formula, space group, system, theory, remark, result
Nb-Ga compound Nb11Ga4, "P2/m, no. 10", -, r2SCAN meta-GGA, -, bulk modulus 171 GPa
thallium cobalt sulfide (TlCo3S3), "R-3, no. 148", no spin, r2SCAN meta-GGA, -, density 6.13 g/cm³; cohesive energy 3.89 eV/atom; states at Fermi level 0.666 per eV per atom
vanadium(II) selenide (VSe), "P6_3/mmc, no. 194", -, r2SCAN meta-GGA, -, largest atomic moment 2.38 μB; magnetisation 0.00 T; lead of parallel spins over the best other order -240 meV per magnetic atom
Er3InS6, Cmc21, (131) surface, r2SCAN meta-GGA, -, surface energy 0.7 J/m²
chromic arsenate (CrAsO4), "I4_1md, no. 109", (100) face, r2SCAN+U, -, ionization energy 7.1 eV
wurtzite cadmium(II) selenide, "P6_3mc, no. 186", -, a fit to the RPA's screening (on r2SCAN's bands), -, inverse range of the screening 1.17 Å⁻¹
Li3Cu8, P-1, (1-10) surface, r2SCAN meta-GGA, "on (1−10), O next to Cu and Li, H to Cu", energy of H2O's fragments side by side in r2SCAN -1.77 eV
ordered In0.5Ga0.5Bi (102), "I-42d, no. 122", -, r2SCAN meta-GGA, -, adsorption energy of whole NH3 in r2SCAN -0.87 eV
zirconium tin oxide (ZrSnO4), "P2/c, no. 13", (11-1) face, "G0W0@r2SCAN, with the vacuum from r2SCAN", about 0.4 eV less on a face of like energy, ionisation energy by G0W0 at the most stable face 8.83 eV; electron affinity by G0W0 at the most stable face 3.13 eV
ordered ZnTe0.25Se0.75, "R3m, no. 160", C interstitial (C_i), r2SCAN+rVV10, with the framework broken, binding energy of one added C atom -5.16 eV
ScAsSe, Pnma, -, DD-RSH-CAM with spin-orbit coupling, -, calculated band gap 0.3 eV
La(CN2)F, Cmcm, (110) surface, r2SCAN meta-GGA, -, surface energy 0.7 J/m²
Ca-Pd compound Ca6Pd5, "C2/m, no. 12", -, r2SCAN meta-GGA, -, formation energy -0.6 eV per atom
La3Ga5SnO14, P321, -, r2SCAN meta-GGA, -, electronic permittivity by r2SCAN 3.80
Cu2GeSeS2, "Cc, no. 9", -, r2SCAN+rVV10, -, density 4.97 g/cm³; energy above competing phases 2 meV/atom; cohesive energy 3.91 eV/atom
mercury cadmium iodide (Hg2CdI6), "C2/c, no. 15", -, r2SCAN+rVV10, -, formation energy -0.4 eV per atom
Sr6GaN5, P63/mcm, -, HSE06 hybrid DFT, -, calculated band gap 1.2 eV
GaZn2PN4, "I-4, no. 82", -, r2SCAN meta-GGA, -, bulk modulus 200 GPa
platinum tantalum nitride (PtTa11N12), "R32, no. 155", -, r2SCAN meta-GGA, -, density 15.00 g/cm³; energy above competing phases 179 meV/atom; cohesive energy 7.41 eV/atom; states at Fermi level 0.14 per eV per atom
lanthanum palladium antimonide (LaPd2Sb2), "P4/nmm, no. 129", (112) face, r2SCAN+rVV10, -, surface energy 1.0 J/m²
Mg-Rh-In compound MgRhIn4, "I4/mcm, no. 140", -, r2SCAN meta-GGA, -, bulk modulus 71 GPa
TaSbO5, "C2/c, no. 15", -, r2SCAN meta-GGA, -, formation energy -2.3 eV per atom
Cd2Mg2Te3Se, "Cm, no. 8", -, r2SCAN+rVV10, -, shear modulus 14 GPa; Young's modulus 38 GPa
LaBN2 (1-10), "P-1, no. 2", -, r2SCAN meta-GGA, -, surface energy 1.1 J/m²
Lu2SeS2, "Immm, no. 71", start: r²SCAN, GW (G0W0@r2SCAN), -, calculated band gap 3.1 eV
aluminum titanium oxide (AlTi2O5), "Cmcm, no. 63", (011) face, r2SCAN meta-GGA, -, surface energy 1.0 J/m²
Sb3S2 (10-14), "R-3m, no. 166", -, r2SCAN+rVV10, -, work function 4.7 eV
NaCa2Si3O8(OH), P-1, -, r2SCAN meta-GGA, -, formation energy -2.9 eV per atom
copper zinc aluminum sulfide (CuZn2AlS4), "I-4, no. 82", -, HSE06 hybrid DFT, -, calculated band gap 3.0 eV
TaRu3, Pm-3m, -, DFT (PBEsol), -, volume 14 Å³ per atom
Y-Pt-In compound Y3Pt2In3, "P-62m, no. 189", (11-21) face, r2SCAN meta-GGA, -, adsorption energy of whole H2S in r2SCAN -0.67 eV
Mn-Ni compound MnNi7, "Fm-3m, no. 225", -, r2SCAN meta-GGA, -, magnetic moment 1.1 μB per atom